DFT results

We ran r2SCAN on an O atom (bonded to 4 In; 3.57 Å from the defect) at an O vacancy holding one H (charge +1; as H on metal; the missing O was bonded to 4 In; nearest metals In at 2.0 Å, In at 2.5 Å, In at 2.6 Å, In at 3.4 Å and In at 4.2 Å) in amorphous oxide with a metal composition of In:Ga:Zn = 10:1:1 (remark: not checked against measurements; a learned potential made the glass; without the cell's charged background, about 0.2 eV higher per unit of positive charge; with the core hole its sign may differ) and found that its initial-state O 1s binding-energy shift (relative to its element's mean in the defect-free film) is 0.53 eV and its initial-state O 1s binding-energy shift (relative to the same atom without the defect) is 0.05 eV. We ran r2SCAN on an O atom (bonded to 1 In and 3 Zn; 2.86 Å from the defect) at an O vacancy holding one H (charge +1; as H on metal; the missing O was bonded to 1 Ga and 3 Zn; nearest metals Zn at 1.9 Å, Zn at 1.9 Å, Ga at 2.4 Å, Zn at 3.0 Å and Ga at 3.4 Å) in amorphous oxide with a metal composition of In:Ga:Zn = 1:3:2 (remark: not checked against measurements; a learned potential made the glass; without the cell's charged background, about 0.2 eV higher per unit of positive charge; with the core hole its sign may differ) and found that its initial-state O 1s binding-energy shift (relative to its element's mean in the defect-free film) is -0.16 eV and its initial-state O 1s binding-energy shift (relative to the same atom without the defect) is -0.04 eV. When an O atom (bonded to 2 Ga and 1 Zn; 2.76 Å from the defect) at an O vacancy (charge +2; the missing O was bonded to 3 Ga and 1 Zn; nearest metals Zn at 2.3 Å, Ga at 2.4 Å, Ga at 2.5 Å, Ga at 2.6 Å and Ga at 3.2 Å) in amorphous gallium-zinc oxide (5:1 Ga:Zn) is calculated with r2SCAN (remark: not checked against measurements; a learned potential made the glass; includes a lasting rearrangement of the glass; without the cell's charged background, about 0.2 eV higher per unit of positive charge; with the core hole its sign may differ), the initial-state O 1s binding-energy shift (relative to its element's mean in the defect-free film) is -0.02 eV and the initial-state O 1s binding-energy shift (relative to the same atom without the defect) is 0.17 eV. We ran r2SCAN on an O atom (bonded to 1 In and 2 Ga; 2.46 Å from the defect) at an O vacancy holding two H (charge 0; as two H on metals; the missing O was bonded to 2 In, 1 Ga and 1 Zn; nearest metals In at 2.0 Å, In at 2.2 Å, Ga at 2.3 Å, Zn at 2.8 Å and Ga at 3.3 Å) in amorphous In-Ga-Zn oxide (In:Ga:Zn = 3:1:2) (remark: not checked against measurements; a learned potential made the glass; includes a lasting rearrangement of the glass; with the core hole its sign may differ) and found that its initial-state O 1s binding-energy shift (relative to its element's mean in the defect-free film) is -0.07 eV and its initial-state O 1s binding-energy shift (relative to the same atom without the defect) is -0.35 eV. When an O atom (bonded to 2 In and 2 Zn; 3.54 Å from the defect) (the lower in shift of 2 such) at an O vacancy holding two H (charge +2; as one H on metal and a hydroxyl; the missing O was bonded to 4 In; nearest metals In at 2.1 Å, In at 2.3 Å, In at 2.3 Å, In at 2.7 Å and Zn at 3.7 Å) in amorphous indium-zinc oxide (2:1 In:Zn) is calculated with r2SCAN (remark: not checked against measurements; a learned potential made the glass; without the cell's charged background, about 0.2 eV higher per unit of positive charge; with the core hole its sign may differ), the initial-state O 1s binding-energy shift (relative to its element's mean in the defect-free film) is 0.28 eV and the initial-state O 1s binding-energy shift (relative to the same atom without the defect) is 0.04 eV. We ran r2SCAN on an O atom (bonded to 3 In; 2.27 Å from the defect) at interstitial H (charge -1; as a hydroxyl; nearest metals In at 2.5 Å, In at 2.7 Å, In at 2.9 Å, In at 2.9 Å and In at 3.1 Å) in amorphous form of In2O3 (remark: not checked against measurements; a learned potential made the glass; the structure isn't a minimum in HSE06; it may ionize in a larger cell; metals trap two of the electrons, and in HSE06 such forms are almost never as stable as charge +1; without the cell's charged background, about 0.2 eV higher per unit of positive charge; with the core hole its sign may differ) and found that its initial-state O 1s binding-energy shift (relative to its element's mean in the defect-free film) is -0.57 eV and its initial-state O 1s binding-energy shift (relative to the same atom without the defect) is -0.36 eV. We ran r2SCAN on an O atom (bonded to 4 Ga; 3.65 Å from the defect) at interstitial H (charge -1; as a hydroxyl; nearest metals Ga at 2.5 Å, Ga at 2.6 Å, In at 2.9 Å, In at 3.1 Å and Ga at 3.3 Å) in amorphous indium-gallium oxide (1:2 In:Ga) (remark: not checked against measurements; a learned potential made the glass; it may ionize in a larger cell; metals trap two of the electrons, and in HSE06 such forms are almost never as stable as charge +1; without the cell's charged background, about 0.2 eV higher per unit of positive charge; with the core hole its sign may differ) and found that its initial-state O 1s binding-energy shift (relative to its element's mean in the defect-free film) is 1.06 eV and its initial-state O 1s binding-energy shift (relative to the same atom without the defect) is -0.04 eV. When an O atom (bonded to 2 In, 1 Ga and 1 Zn; 2.85 Å from the defect) at interstitial H (charge -1; as H on metal; nearest metals Ga at 1.5 Å, Ga at 2.7 Å, Ga at 2.8 Å, Ga at 3.2 Å and Zn at 3.3 Å) in low-density amorphous InGaZnO4 (5.53 g/cm³) is calculated with r2SCAN (remark: not checked against measurements; a learned potential made the glass; usually not the lowest form at this charge; includes a lasting rearrangement of the glass; without the cell's charged background, about 0.2 eV higher per unit of positive charge; with the core hole its sign may differ), the initial-state O 1s binding-energy shift (relative to its element's mean in the defect-free film) is 0.24 eV and the initial-state O 1s binding-energy shift (relative to the same atom without the defect) is 0.00 eV. We ran r2SCAN on an O atom (bonded to 4 In; 3.31 Å from the defect) at an O vacancy holding one H (charge +1; as H on metal; the missing O was bonded to 1 In and 3 Zn; nearest metals Zn at 1.7 Å, In at 1.9 Å, Zn at 2.2 Å, Zn at 2.7 Å and In at 3.3 Å) in amorphous In-Zn oxide (In:Zn = 1:2) (remark: not checked against measurements; a learned potential made the glass; without the cell's charged background, about 0.2 eV higher per unit of positive charge; with the core hole its sign may differ) and found that its initial-state O 1s binding-energy shift (relative to its element's mean in the defect-free film) is 0.13 eV and its initial-state O 1s binding-energy shift (relative to the same atom without the defect) is -0.09 eV. When an O atom (neighbours Ga at 1.80 Å (which has 4 O), Ga at 1.89 Å (3 O), Zn at 1.95 Å (5 O); 3.0 Å from the defect) at an O vacancy with one H 3.2 Å away (charge -1; as H on metal; the missing O was bonded to 1 In, 1 Ga and 2 Zn; the metals nearest to the vacant site are Ga at 1.5 Å, In at 1.9 Å, Zn at 2.2 Å, In at 3.0 Å and In at 3.6 Å) in amorphous oxide with a metal composition of In:Ga:Zn = 2:1:2 is calculated with r2SCAN (remark: not checked against measurements; a learned potential made the glass; metals trap two of the electrons, and in HSE06 such forms are almost never as stable as charge +1; without the cell's charged background, about 0.2 eV higher per unit of positive charge; with the core hole its sign may differ), the initial-state O 1s binding-energy shift (relative to its element's mean in the defect-free film) is -0.27 eV and the initial-state O 1s binding-energy shift (relative to the same atom without the defect) is -0.34 eV. When an O atom (bonded to 2 In and 1 Ga; 3.10 Å from the defect) at an O vacancy holding one H (charge +1; as H on metal; the missing O was bonded to 3 In; nearest metals In at 2.2 Å, In at 2.5 Å, In at 2.6 Å, In at 2.8 Å and Ga at 3.0 Å) in amorphous In-Ga oxide (In:Ga = 3:1) is calculated with r2SCAN (remark: not checked against measurements; a learned potential made the glass; without the cell's charged background, about 0.2 eV higher per unit of positive charge; with the core hole its sign may differ), the initial-state O 1s binding-energy shift (relative to its element's mean in the defect-free film) is 0.18 eV and the initial-state O 1s binding-energy shift (relative to the same atom without the defect) is 0.19 eV. We ran r2SCAN on an O atom (bonded to 3 Zn; 2.60 Å from the defect) at interstitial H (charge -1; as H on metal; nearest metals Zn at 1.7 Å, Zn at 1.7 Å, Zn at 2.9 Å, Zn at 3.1 Å and Zn at 3.2 Å) in amorphous indium-zinc oxide (1:5 In:Zn) (remark: not checked against measurements; a learned potential made the glass; usually not the lowest form at this charge; without the cell's charged background, about 0.2 eV higher per unit of positive charge; with the core hole its sign may differ) and found that its initial-state O 1s binding-energy shift (relative to its element's mean in the defect-free film) is -0.85 eV and its initial-state O 1s binding-energy shift (relative to the same atom without the defect) is -0.17 eV.